Computed values

We ran optB88-vdW//rev-vdW-DF2 on Ni(dmap)2 adsorbed on Ni/Si-terminated NiSi(111) precovered with 7.8 Ni per nm² (1.54 nm² cell, dmap: 1-dimethylamino-2-propoxide) (remark: the same calculation in rev-vdW-DF2 missed its lab check on clean surfaces; an adsorbed state may be short-lived; the clean surface was searched harder than the layer; it binds differently on the clean surface) and found that its adsorption energy difference from the bare surface (positive if weaker) is 1.40 eV.
We ran r2SCAN+rVV10//rev-vdW-DF2 on IrCl(CO)$_{3}$ adsorbed on Zn-precovered Ir(111) with 15.5 Zn atoms per nm² (supercell area of 1.03 nm²) (remark: the same calculation in rev-vdW-DF2 missed its lab check on clean surfaces; it may split as it lands; it binds differently on the clean surface) and found that its adsorption energy difference from the bare surface (positive if weaker) is 2.13 eV.
We ran r2SCAN+rVV10//rev-vdW-DF2 on COOH/Rh(211) precovered with hfac at a density of 1.7 nm⁻² (1.78 nm² cell, hfac: hexafluoroacetylacetonate) (remark: the same calculation in rev-vdW-DF2 missed its lab check on clean surfaces; the layer has a lower arrangement that the search missed; the search may have missed a lower arrangement of the layer; the slab's lower magnetic state isn't used; the clean surface's cell may differ in width) and found that its adsorption energy difference from the bare surface (positive if weaker) is -0.25 eV.
When Al(CH$_{3}$)$_{2}$Cl on Al/Ni-terminated NiAl(110) with 1.2 iPr-amd nm⁻² preadsorbed (1.64 nm² cell, iPr-amd: N,N'-diisopropylacetamidinate) is calculated with RPBE//rev-vdW-DF2 (remark: the same calculation in rev-vdW-DF2 missed its lab check on clean surfaces; the clean surface's cell may differ in width), the adsorption energy difference from the bare surface (positive if weaker) is 1.23 eV.